We ran HSEsol on EuCd2P2 (space group No. 164) and found that its mean atomic volume is 22.7 Å^3/atom.
When wolframite-type indium tantalate is calculated with BEEF-vdW, the elastic constant C33 is 278 GPa, the elastic constant C44 is 73.0 GPa and the elastic constant C66 is 59.2 GPa.